Calculated properties

formula; case; theory; remark; principal value of A(⁶⁹Ga) closest to zero [MHz]; ⁶⁹Ga A-tensor eigenvalue of intermediate magnitude [MHz]; ⁶⁹Ga A-tensor eigenvalue of largest magnitude [MHz]
hexagonal GaN; Zn_Ga-Ca_Ga pair, charge -1, spin 1/2, about Cs symmetry, nucleus: Ga with 4 N at 1.92 to 1.94 Å, 1.92 Å from the atom with the most spin, mean of 2 alike; hybrid DFT (HSE06); the isotropic part lacks core polarization; -95.4; -97.7; -99.2